DFT results

Cs2BiInBr6 (P21/c) was studied in r²SCAN shifted to the HSE06 gap+SOC, where its calculated onset above band gap equals 0.00 eV, its onset of direct absorption at 10 per μm equals 1.67 eV, its direct absorption at 589 nm equals 24 per μm and its efficiency of an ideal solar cell 0.5 μm thick by direct absorption equals 13.6 %.